Within HISS, a near-interface Si dangling bond with two O and one Si back-bonds at SiO2 on Si(001) (model 2) (0.9 Å into the amorphous SiO2 from interface 1, total charge +1, reaction: Si-H + H in a bond of the channel → bare Si + H2) (remark: one path at one site in one model; the bonds that change differ from those named; the same calculation in HSE06 missed its lab check) is found to have a forward barrier of 1.60 eV.
Within HSE06 hybrid DFT, O-vacancy defect near the interface of an amorphous HfO2 film on amorphous In2O3 (1.6 Å into the amorphous In2O3 from interface 2, total charge +1, reaction: H in the O vacancy → the vacancy + H on a nearby anion) (remark: one path at one site in one model; an end point may not be fully relaxed; not checked against measurements) is found to have a forward barrier of 0.98 eV.
Within r2SCAN meta-GGA, an As DB [one Al, one Ga, one In back-bonded] near the Al2O3/As-terminated In0.5Ga0.5As(001) interface (1.1 Å into the In0.5Ga0.5As from interface 1, the upper As-terminated (001) face of In0.5Ga0.5As against Al2O3, total charge 0, reaction: As• + H2 → As-H + H) (remark: one path at one site in one model; the released atom ends up bonded, not free; not checked against measurements) is found to have a forward barrier of 0.68 eV, a reverse barrier of 1.00 eV and a reaction energy (final less initial state) of -0.31 eV.
a near-interface dangling-bond defect on a C atom bonded to three Si atoms, in SiO2 on the polar (0001)/(000-1) surfaces of 4H-SiC (0.8 Å into the 4H-SiC from interface 2, the C face, (000-1), of 4H-SiC against SiO2, total charge 0, reaction: C-F + H2O → C-OH + HF) was studied in HSE06 hybrid DFT (remark: one path at one site in one model; the reactants have a lower arrangement; not checked against measurements), where its forward barrier equals 3.70 eV and its reaction energy (final less initial state) equals -0.18 eV.
regular O site near the interface between amorphous In3GaZn2O8 and amorphous HfO2 on top of it (0.7 Å into the amorphous In3GaZn2O8 from interface 2, total charge +1, reaction: O-H → H on another O, sought towards the channel's middle) was studied in r2SCAN meta-GGA (remark: one path at one site in one model; not checked against measurements), where its forward barrier equals 0.24 eV.
Within HISS, an O vacancy near the interface of amorphous Al2O3 on amorphous InGaZn4O7 (1.9 Å into the amorphous Al2O3 from interface 1, total charge +2, reaction: H in the O vacancy + H on a nearby anion → the vacancy + H2) (remark: one path at one site in one model; the reactants have a lower arrangement; not checked against measurements) is found to have a forward barrier of 0.64 eV and a reaction energy (final less initial state) of 0.00 eV.
regular O atom near the a-SiO2/a-InGaZnO4 interface (model 2) (0.5 Å into the amorphous InGaZnO4 from interface 1, total charge +1, reaction: O-H → H on another O, sought towards the channel's middle) was studied in HSE06 hybrid DFT (remark: one path at one site in one model; an end point may not be fully relaxed; may include a change elsewhere in the stack; the path dips below its start; not checked against measurements), where its forward barrier equals 0.52 eV and its reaction energy (final less initial state) equals 0.06 eV.
Within HSE06 hybrid DFT, oxygen vacancy near the Al2O3/GaN(0001) interface (1.1 Å into the amorphous Al2O3 from interface 1, the Ga face, (0001), of GaN against Al2O3, total charge +1, reaction: H in the O vacancy → the vacancy + H on a nearby anion) (remark: one path at one site in one model; not checked against measurements) is found to have a forward barrier of 1.90 eV, a reverse barrier of 0.69 eV and a reaction energy (final less initial state) of 1.20 eV.